Computed values

RbMgCuSe₂ (#67) by PBEsol -> average volume per atom 26.2 Å^3/atom
HfTi2Rh2NiAl3 (Amm2) by AM05 -> density of states N(E) averaged over approximately EF ± 0.2 eV 0.477 states/eV per atom